First-principles data

Task: estimate the r2SCAN result for ordered Mg0.25Zn0.75O [Cm].
Answer: shear modulus 44 GPa and Young's modulus 120 GPa

Experiment gives Fe3B (amorphous) a Young's modulus of 175.5 GPa (293 K).
Task: estimate the r2SCAN result for cementite-type Fe3B.
Answer: shear modulus 107 GPa and Young's modulus 274 GPa

Task: estimate the r²SCAN+U result for LiBeTiF7 [P213].
Answer: shear modulus 14 GPa and Young's modulus 36 GPa

Q: What does r²SCAN+D4 give for BiSe2 [C2/m]?
A: The shear modulus is 8 GPa and the Young's modulus is 21 GPa.